r2SCAN+rVV10 predicts that the (100) surface of Ti2Co2Pd (space group P4/mbm) (10.1 Å film) has a surface formation energy of 2.59 J m-2.